According to r2SCAN on HSE06 geometries, a complex of gallium incorporated on the magnesium sublattice and hydrogen at an interstitial site in MgO (Fm-3m) (charge -1, spin 1/2, about C3v symmetry, nucleus: H with 1 Ga at 1.61 Å and 3 Mg at 1.84 Å, part of the defect, 1.61 Å from the atom with the most spin) (remark: this charge is never the stable one) has a ¹H isotropic hyperfine coupling constant of 209 MHz, a ¹H anisotropic hyperfine constant b (A∥ = a + 2b) of 1.44 MHz and a net unpaired spin inside the atomic Voronoi polyhedron of 0.099 electrons. According to PBEsol on HSE06 geometries, interstitial H next to interstitial H in θ-Al2O3 (C2/m) (charge +1, spin 1/2, about C1 symmetry, nucleus: H with 1 O at 0.97 Å, part of the defect, 2.94 Å from the atom with the most spin) (remark: this charge is never the stable one) has a ¹H isotropic hyperfine coupling constant of 0.04 MHz, a ¹H anisotropic hyperfine constant b (A∥ = a + 2b) of 2.10 MHz and a net unpaired spin inside the atomic Voronoi polyhedron of -0.001 electrons. At the r2SCAN on HSE06 geometries level, a complex of tungsten incorporated on the hafnium sublattice and hydrogen at an interstitial site in monoclinic HfO2 (P21/c) (charge 0, spin 1/2, about C1 symmetry, nucleus: H with 1 W at 1.64 Å, part of the defect, 1.64 Å from the atom with the most spin) shows a ¹H isotropic hyperfine coupling constant of -55.7 MHz, a ¹H anisotropic hyperfine constant b (A∥ = a + 2b) of 10.3 MHz and a net unpaired spin inside the atomic Voronoi polyhedron of -0.003 electrons. According to DD-PBE0 on HSE06 geometries, a complex of hydrogen at an interstitial site and hydrogen at an interstitial site in cubic Y2O3 (Ia-3) (charge -1, spin 1/2, about C3 symmetry, nucleus: H with 6 O at 2.40 to 2.54 Å and 4 Y at 2.45 to 2.49 Å, part of the defect and with the most spin) (remark: this charge is never the stable one) has a ¹H isotropic hyperfine coupling constant of 1152 MHz, a ¹H anisotropic hyperfine constant b (A∥ = a + 2b) of 0.92 MHz and a net unpaired spin inside the atomic Voronoi polyhedron of 0.633 electrons.